Computed values

Crystal, System, Method, Remark, Result
amorphous 1:3:2 indium-gallium-zinc oxide, "Ga atom (bonded to 5 O; to 6 O without the defect; 3.88 Å from the defect) at interstitial H (charge -1; as a hydroxyl; nearest metals Ga at 2.4 Å, Zn at 2.7 Å, Ga at 2.9 Å, In at 3.1 Å and In at 3.2 Å)", LAK on r2SCAN geometries, "such values missed their lab check; a learned potential made the glass; metals trap two of the electrons, and in HSE06 such forms are almost never as stable as charge +1; includes a lasting rearrangement of the glass", quadrupole interaction constant C_Q of the ⁷¹Ga nucleus 16.2 MHz
reaction HCOOH* → HCO* + OH* on Ru(0001) precovered with 1.9 (EtCp) per nm², 1.59 nm² surface supercell, harmonic transition-state theory on RPBE//rev-vdW-DF2, any barrier to entering the layer is left out, "log10 of the reactive sticking coefficient at 300 °C, neglecting site blocking by the layer -10.2"
2×1-reconstructed Si(100) with both atoms of each dimer terminated by one H apiece, "reaction RuCpEt(CO)2 → Ru(C5H5)Et(CO)* + CO (RuCpEt(CO)2 = dicarbonyl(cyclopentadienyl)(ethyl)ruthenium), 1.18 nm² surface unit cell", ωB97M-V//r2SCAN+rVV10, not checked against measurements, energy of the adsorbed products relative to the separated reactants -0.15 eV; reaction energy from the separated reactants to the separated products 0.00 eV; energy of desorption of the volatile product 0.16 eV
"SiO₂ (amorphous, 4.1 surface OH per nm²)", "C atom (in a molecule with no bond to the surface; bonded to 3 H and N; one of 2 alike) of intact adsorbed SiMe3(NMe2), surface concentration Γ = 0.69 nm⁻²", r2SCAN ΔSCF on r2SCAN+rVV10 geometries, "its lab check passed, but had no case like this; one small patch, and a learned potential made the glass; the surface is metastable, as it has a lower form", "C 1s BE (vs. E_vac of the adsorbate-free surface, one-point calibration to experiment) 291.35 eV"
zincblende aluminum phosphide, Zn_Al defect, r²SCAN, -, nearest-neighbor Zn-P distance (charge state 0) 2.33 Å; displacement of Zn from the lattice site in charge state 0 0.18 Å
amorphous In₂O₃ (a-In₂O₃), "In atom (bonded to 5 O; 3.03 Å from the defect) at an O vacancy (charge 0; the missing O was bonded to 4 In; nearest metals In at 1.8 Å, In at 2.2 Å, In at 2.9 Å, In at 3.0 Å and In at 3.1 Å)", r²SCAN, not checked against measurements; a learned potential made the glass; it may ionize in a larger cell; includes a lasting rearrangement of the glass; with the core hole its sign may differ, initial-state In 1s core-level binding energy shift relative to the In average in the defect-free film 0.53 eV; defect-induced initial-state shift in the In 1s binding energy of the same atom 0.23 eV
F in place of one Cu atom 3.6 Å below the Cu(100) surface, -, rev-vdW-DF2, -, F height above the topmost atoms of the clean surface -3.91 Å; off-site relaxation distance of fluorine 0.35 Å; minimum F–Cu interatomic distance 2.34 Å; F Bader charge -0.73 e; maximum displacement of the host atoms 0.04 Å
2×1-reconstructed clean Si(001) surface at +3.0% biaxial in-plane strain, "reaction C (adatom) + Si (top layer) → C (top layer) + Si (adatom) (an adatom's exchange into the top layer), surface cell area 2.51 nm²", r2SCAN+rVV10, a bare dimer is flat rather than buckled in some state; on this stretched face a flat dimer may be lower, zero-point energy difference between transition state and initial state -0.03 eV; ZPE(final state) − ZPE(initial state) -0.01 eV